GaAlAsBi (R3m), -0.5% biaxial strain in the (11-20) plane by GGA-PBE -> average volume per atom 28.3 Å³/atom
GaAlAs2 (Pmn21) by GGA-PBEsol -> average volume per atom 22.8 Å³/atom